DFT results

formula & space group & functional & largest atomic moment [μB] & magnetisation [T] & size of the spin polarisation at Fermi level [%] & lead of parallel spins over the best other order [meV per magnetic atom] \\
\hline
Co3WN5 & P3m1 & DFT (r2SCAN) & 2.24 & 0.00 & 0.00 & -31 \\